rev-vdW-DF2 predicts that an ordered monolayer of the alkyne C6H10 (R-C≡CH → RCC* + ½ H2, R = butyl) on clean Mo(110) (coverage 3.58 molecules nm⁻², 1 per surface cell) has a total number of gauche linkages in the tails of 0 per cell, a ⟨N_bonds⟩ (molecule–surface) of 6 per molecule and an average length of the bonds between the molecule's carbon and surface molybdenum of 2.21 Å.